DFT results

Task: estimate the r²SCAN with HSE06 band edges result for a Sn-for-Bi substitution in Zr2Pt2GaBi (space group I-42d, tetragonal).
Answer: transition level above valence band (0/-1) 0.04 eV and transition level below conduction band (0/-1) 1.21 eV

Task: estimate the r²SCAN+rVV10 result for the (110) surface of TlGaTe2 (space group I4/mcm) (ending in half a plane of Tl over Te, from the bulk band edges).
Answer: ionization energy 4.33 eV

Task: estimate the r²SCAN+U result for a Ca2CoIrO6(010) slab (space group P2_1/c, monoclinic) (O-terminated, with O, pattern: 1 of 2 that end so beneath).
Answer: moment within spheres of topmost atoms (Ir) 0.94 μB and moment within spheres of topmost atoms (Co) 2.42 μB

Task: estimate the r²SCAN+rVV10 with HSE06 band edges result for N on O's site in C10H12La2O16 (space group P21/c) (site 4e at 0.03 0.7 0.1).
Answer: transition level above valence band (+1/0) 2.42 eV, transition level below conduction band (+1/0) 3.11 eV, transition level above valence band (0/-1) 3.35 eV and transition level below conduction band (0/-1) 2.18 eV

Task: estimate the HSE06 result for an ordered AgIn0.5Al0.5Te2(001) slab (space group I-4, tetragonal) (terminated by half a plane of AgIn, with 2 Te beneath, from the bulk band edges).
Answer: ionization energy 5.90 eV

Task: estimate the r²SCAN+U result for the manganese–oxygen anti-site defect pair in B1 MnO (charge: 0) (remark: ends as another defect, in which an exchanged atom lies far from the site that it was given).
Answer: energy to exchange two nearby atoms 11.20 eV

Q: What does r2SCAN give for a Cu2HgSiSe2S2(100) slab (space group C2, monoclinic) (terminated by half a plane of Cu, with Se beneath)?
A: The surface energy is 0.31 J/m2.

Task: estimate the r²SCAN with HSE06 band edges result for a S-for-F substitution in Ba2InO3F (space group P4/nmm, tetragonal) (remark: further charges may be stable).
Answer: zero phonon line (electron capture at charge 0) 2.99 eV, relaxation energy (electron capture at charge 0) 0.95 eV, mean phonon energy (electron capture at charge 0) 41 meV, lower bound on the Huang Rhys factor (electron capture at charge 0) 23.1, classical barrier to nonradiative capture (electron capture at charge 0) 1.11 eV and emission peak if radiative (electron capture at charge 0) 2.04 eV